DFT results

formula; space group; system; functional; remark; result
V2HfH4; I41/a, no. 88; r2SCAN-relaxed structure; r2SCAN; -; "product of bulk resistivity and electron mean free path for current along a, with constant mean free path 12.8 ×10⁻¹⁶ Ω m²; c-axis ρ₀λ figure of merit in the constant-mean-free-path approximation 17.8 ×10⁻¹⁶ Ω m²; constant-mean-free-path ρλ (harmonic mean over the three principal axes) 14.1 ×10⁻¹⁶ Ω m²"
In9Ni4La11; Cmmm, no. 65; r2SCAN-relaxed structure, c < a < b; PBEsol; -; "product of bulk resistivity and electron mean free path for current along a, with constant mean free path 63.5 ×10⁻¹⁶ Ω m²; ρ₀λ product along b (constant mean free path approximation) 45.5 ×10⁻¹⁶ Ω m²; c-axis ρ₀λ figure of merit in the constant-mean-free-path approximation 16.8 ×10⁻¹⁶ Ω m²; constant-mean-free-path ρλ (harmonic mean over the three principal axes) 30.8 ×10⁻¹⁶ Ω m²"
OsTaTe4; Pmn21, no. 31; structure optimized with r2SCAN, axes chosen so that c > b > a; r2SCAN; without dispersion, so weakly bound layers or chains may lie too far apart; "product of bulk resistivity and electron mean free path for current along a, with constant mean free path 29.7 ×10⁻¹⁶ Ω m²; ρ₀λ product along b (constant mean free path approximation) 119 ×10⁻¹⁶ Ω m²; c-axis ρ₀λ figure of merit in the constant-mean-free-path approximation 290 ×10⁻¹⁶ Ω m²; constant-mean-free-path ρλ (harmonic mean over the three principal axes) 65.9 ×10⁻¹⁶ Ω m²"
V3GeC; Cmcm, no. 63; r2SCAN cell and atomic positions, with b > c > a; r2SCAN + SOC; -; "product of bulk resistivity and electron mean free path for current along a, with constant mean free path 22.6 ×10⁻¹⁶ Ω m²; ρ₀λ product along b (constant mean free path approximation) 20.0 ×10⁻¹⁶ Ω m²; c-axis ρ₀λ figure of merit in the constant-mean-free-path approximation 9.89 ×10⁻¹⁶ Ω m²; constant-mean-free-path ρλ (harmonic mean over the three principal axes) 15.4 ×10⁻¹⁶ Ω m²"
InPdLi2; F-43m, no. 216; -; RPBE; not checked against measurements; ρλ at constant λ 9.48 ×10⁻¹⁶ Ω m²
Co2LaB2; I4/mmm, no. 139; r2SCAN-relaxed structure; r2SCAN; -; "product of bulk resistivity and electron mean free path for current along a, with constant mean free path 16.4 ×10⁻¹⁶ Ω m²; c-axis ρ₀λ figure of merit in the constant-mean-free-path approximation 12.2 ×10⁻¹⁶ Ω m²; constant-mean-free-path ρλ (harmonic mean over the three principal axes) 14.7 ×10⁻¹⁶ Ω m²"
A15 GaNb3; -; r2SCAN-relaxed structure; HSE06; the lattice has imaginary phonons at 295 K in one or more functionals; ρλ at constant λ 7.77 ×10⁻¹⁶ Ω m²
Sn4Sr; Cmcm, no. 63; r2SCAN cell and atomic positions, with b > c > a; r2SCAN + SOC; -; "product of bulk resistivity and electron mean free path for current along a, with constant mean free path 12.7 ×10⁻¹⁶ Ω m²; ρ₀λ product along b (constant mean free path approximation) 17.6 ×10⁻¹⁶ Ω m²; c-axis ρ₀λ figure of merit in the constant-mean-free-path approximation 19.5 ×10⁻¹⁶ Ω m²; constant-mean-free-path ρλ (harmonic mean over the three principal axes) 16.1 ×10⁻¹⁶ Ω m²"
Sn4NiLu; Cmmm, no. 65; r2SCAN cell and atomic positions, with b > c > a; LAK; -; "product of bulk resistivity and electron mean free path for current along a, with constant mean free path 13.7 ×10⁻¹⁶ Ω m²; ρ₀λ product along b (constant mean free path approximation) 47.6 ×10⁻¹⁶ Ω m²; c-axis ρ₀λ figure of merit in the constant-mean-free-path approximation 17.8 ×10⁻¹⁶ Ω m²; constant-mean-free-path ρλ (harmonic mean over the three principal axes) 20.0 ×10⁻¹⁶ Ω m²"
D88 Ti5Si3; -; r2SCAN-relaxed structure; r2SCAN; -; "product of bulk resistivity and electron mean free path for current along a, with constant mean free path 27.0 ×10⁻¹⁶ Ω m²; c-axis ρ₀λ figure of merit in the constant-mean-free-path approximation 16.2 ×10⁻¹⁶ Ω m²; constant-mean-free-path ρλ (harmonic mean over the three principal axes) 22.1 ×10⁻¹⁶ Ω m²"
AuTe2I; Pmma, no. 51; r2SCAN-optimized geometry with lattice parameters b < c < a; r2SCAN; "without dispersion, so weakly bound layers or chains may lie too far apart; its Fermi surface is small, so slight doping could change this greatly"; "product of bulk resistivity and electron mean free path for current along a, with constant mean free path 547 ×10⁻¹⁶ Ω m²; ρ₀λ product along b (constant mean free path approximation) 141 ×10⁻¹⁶ Ω m²; c-axis ρ₀λ figure of merit in the constant-mean-free-path approximation 262 ×10⁻¹⁶ Ω m²; constant-mean-free-path ρλ (harmonic mean over the three principal axes) 236 ×10⁻¹⁶ Ω m²"
RhMgLa; Pnma, no. 62; r2SCAN-optimized geometry with lattice parameters b < a < c; LAK; -; "product of bulk resistivity and electron mean free path for current along a, with constant mean free path 29.3 ×10⁻¹⁶ Ω m²; ρ₀λ product along b (constant mean free path approximation) 18.4 ×10⁻¹⁶ Ω m²; c-axis ρ₀λ figure of merit in the constant-mean-free-path approximation 42.8 ×10⁻¹⁶ Ω m²; constant-mean-free-path ρλ (harmonic mean over the three principal axes) 26.9 ×10⁻¹⁶ Ω m²"
β-NbPd3; Pmmn; r2SCAN structure, axes c < a < b; PBEsol; -; "product of bulk resistivity and electron mean free path for current along a, with constant mean free path 9.79 ×10⁻¹⁶ Ω m²; ρ₀λ product along b (constant mean free path approximation) 59.1 ×10⁻¹⁶ Ω m²; c-axis ρ₀λ figure of merit in the constant-mean-free-path approximation 33.7 ×10⁻¹⁶ Ω m²; constant-mean-free-path ρλ (harmonic mean over the three principal axes) 20.2 ×10⁻¹⁶ Ω m²"
TlNa; Cmcm, no. 63; crystal structure from r²SCAN, lattice constants ordered c < b < a; PBEsol; -; "product of bulk resistivity and electron mean free path for current along a, with constant mean free path 29.9 ×10⁻¹⁶ Ω m²; ρ₀λ product along b (constant mean free path approximation) 12.8 ×10⁻¹⁶ Ω m²; c-axis ρ₀λ figure of merit in the constant-mean-free-path approximation 13.9 ×10⁻¹⁶ Ω m²; constant-mean-free-path ρλ (harmonic mean over the three principal axes) 16.4 ×10⁻¹⁶ Ω m²"
TaInS2; P63/mmc, no. 194; r2SCAN-relaxed structure; r2SCAN; without dispersion, so weakly bound layers or chains may lie too far apart; "product of bulk resistivity and electron mean free path for current along a, with constant mean free path 18.2 ×10⁻¹⁶ Ω m²; c-axis ρ₀λ figure of merit in the constant-mean-free-path approximation 36.6 ×10⁻¹⁶ Ω m²; constant-mean-free-path ρλ (harmonic mean over the three principal axes) 21.8 ×10⁻¹⁶ Ω m²"
L12 TiPd3; Pm-3m; r2SCAN structure; r2SCAN; -; ρλ at constant λ 31.4 ×10⁻¹⁶ Ω m²